Calculated properties

Within DFT-r2SCAN, monticellite (calcium magnesium orthosilicate) is found to have an electronic permittivity by r2SCAN of 2.75. Within DFT-r2SCAN, TlInBr2 (Pmmn) is found to have an electronic permittivity by r2SCAN of 6.17. Within DFT-r2SCAN, Ag<sub>3</sub>K<sub>2</sub>CsP<sub>2</sub> (R-3m, No. 166) is found to have an electronic permittivity by r2SCAN of 6.96. Within DFT-r2SCAN, AgCsCl<sub>2</sub> (I4/mcm, No. 140) is found to have an electronic permittivity by r2SCAN of 2.86. Within DFT-r2SCAN, BaBePO<sub>4</sub>F (Cc, No. 9) is found to have an electronic permittivity by r2SCAN of 2.71. Within DFT-r2SCAN, NaCu3S2 (C2/m) is found to have an electronic permittivity by r2SCAN of 8.05. Cd<sub>3</sub>LiKS<sub>4</sub> (R3m, No. 160) was studied in DFT-r2SCAN, where its electronic permittivity by r2SCAN equals 4.73. Within DFT-r2SCAN, Cu2ZnB2S5 (P1) is found to have an electronic permittivity by r2SCAN of 7.37.